Computed values

[GGA-PBE] Al₁₈Ni₂Co₅Ru (Cm): magnetization M = 0.00 Bohr magnetons per atom